- cubic VPd3Te4 (#215): r²SCAN+rVV10 formation energy per atom -0.31 eV atom⁻¹
- cubic TaTbBa2O6 (#225): r²SCAN formation energy per atom -3.47 eV atom⁻¹
- RbK2Cu2Cl6 (C2/m): r²SCAN+U+rVV10 formation energy per atom -1.51 eV atom⁻¹
- monoclinic HfAc2CaO6 (#14): r²SCAN formation energy per atom -3.67 eV atom⁻¹
- KNiPaS4 (P-1): r²SCAN formation energy per atom -1.40 eV atom⁻¹
- monoclinic Gd2BaSi3O10 (#11): r²SCAN formation energy per atom -3.39 eV atom⁻¹
- hexagonal Hf3AlN2 (#194): r²SCAN formation energy per atom -1.41 eV atom⁻¹
- In4S3 (Pnnm): r²SCAN+rVV10 formation energy per atom -0.58 eV atom⁻¹